| Crystal | Method | Remark | Segregation energy relative to the most stable site in bulk Au (negative = favourable) [eV] |
|---|---|---|---|
| grain boundary diffusion of O along the Σ7 (321)[-111] symmetric tilt boundary in fcc Au | r2SCAN | this method missed its lab check | -0.38 |